crystal  method  remark  result
glassy tantalum hafnium zirconium aluminum oxide (Hf/(Ta+Hf+Zr+Al) = 0.27, Zr/(Ta+Hf+Zr+Al) = 0.27, Al/(Ta+Hf+Zr+Al) = 0.05)  r²SCAN+rVV10  a learned potential made the glass  harmonic specific heat at 500 K 0.383 kJ/(kg K); harmonic specific heat at 600 K 0.397 kJ/(kg K)
amorphous P5Se95  r²SCAN with HSE06's shift  a learned potential made the glass  refractive index (1550 nm) 2.663